Computed values

CdGeAsP (space group Cc), substitutional antimony on the germanium site (Sb_Ge)
functional: HSE06 hybrid DFT
transition level above valence band (+1/0): 1.03 eV
transition level below conduction band (+1/0): 0.00 eV

α-quartz GeO₂ (space group P3₁21), silicon–vacancy defect pair (Si_Ge–v_Ge)
functional: r2SCAN meta-GGA
remark: the host may rearrange around Si_Ge–v_Ge(-2); Si_Ge–v_Ge(-4) may not be converged; Si_Ge–v_Ge can rearrange into a lower defect
transition level above valence band (-2/-4): 3.70 eV

SrLaAsSe (space group R3m), selenium antisite on the arsenic site (Se_As)
functional: r2SCAN+rVV10 with HSE06 band edges
transition level above valence band (+1/0): 1.35 eV
transition level below conduction band (+1/0): 0.02 eV

La₃CuGeS₇ (space group P6₃), lanthanum antisite on the copper site (La_Cu)
functional: HSE06 hybrid DFT
remark: further charges may be stable
transition level above valence band (+2/0): 2.28 eV
transition level below conduction band (+2/0): 0.43 eV

MgCd₇Te₈ (space group F4̄3m), magnesium vacancy defect (v_Mg)
functional: r2SCAN+rVV10 with HSE06 band edges
remark: further charges may be stable
transition level above valence band (-1/-2): 0.70 eV
transition level below conduction band (-1/-2): 1.06 eV

ZrS₃ (space group Cmcm), substitutional chlorine on the sulfur site (Cl_S), site 4c at 0 0.72 0.25
functional: r2SCAN+rVV10 with HSE06 band edges
transition level above valence band (+1/-1): 1.59 eV
transition level below conduction band (+1/-1): 0.23 eV

AgMg₂GaTe₄ (space group I4̄2m), gallium vacancy defect (v_Ga)
functional: r2SCAN+rVV10 with HSE06 band edges
transition level above valence band (0/-1): 0.93 eV
transition level below conduction band (0/-1): 1.25 eV
transition level above valence band (-2/-3): 1.74 eV
transition level below conduction band (-2/-3): 0.44 eV

CuInZrSe3 (space group Cmcm), Zr vacancy
functional: HSE06 hybrid DFT
transition level above valence band (-3/-4): 0.02 eV
transition level below conduction band (-3/-4): 0.77 eV